DFT results

PBEsol on HSE06 geometries gives the complex formed by Ag substituting for Zn and N substituting for O in zincite (ZnO) (charge +3, spin 1/2, about Cs symmetry, nucleus: Zn with 3 O at 1.89 to 1.90 Å, 2.55 Å from the atom with the most spin) a ⁶⁷Zn quadrupolar coupling constant CQ of 61.7 MHz and a net unpaired spin inside the atomic Voronoi polyhedron of 0.002 electrons.